Simulation summary

Q: What does DFT (PBEsol) give for a neutral S vacancy in Ag2CdGeS4 (I-42m) (32-atom cell, from the pure elements)?
A: The energy of formation is 1.83 eV.

Q: What does r2SCAN+SOC give for neutral antisite In on the Si sublattice (site 2 of 3) in tetragonal La₂Pd₃InSi₄ (P4̄m2) (30-atom supercell, elemental reference states) (remark: doubtful: it includes the strain energy of another functional's geometry)?
A: The energy of formation is 0.58 eV.

Task: estimate the DFT (PBEsol) result for a neutral Se vacancy (site 1 of 3) in Mg3Zn5S5Se3 (P3m1) (64-atom cell, from the pure elements).
Answer: energy of formation 3.43 eV

Task: estimate the DFT (PBEsol) result for a neutral Mo-on-Hf antisite in Hf2MoFe3 (R-3m) (24-atom cell, from the pure elements) (remark: not the ground state).
Answer: energy of formation 1.20 eV